{"compound": "Nb-substituted 2H-WSe2 (P63/mmc, 4.17% of W replaced, N_Nb = 6.7×10²⁰ cm⁻³)", "system": "bulk layered compound, periodic impurities in the neutral charge state, lattice vectors from r2SCAN+rVV10 before doping, SOC off", "method": "r2SCAN on r2SCAN+rVV10 geometries", "remark": "not checked against measurements", "shift of the valence band maximum on doping, referenced to the host atomic cores [eV]": 0.068, "valence-band-edge spectral weight after doping [%]": 97, "VBM weight on Nb [%]": 4.2, "CBM energy of the doped crystal relative to the pristine CBM, after alignment at the host cores [eV]": 0.032, "band-unfolding weight of the CBM state [%]": 98, "Nb-projected weight of the conduction-band edge [%]": 0.8}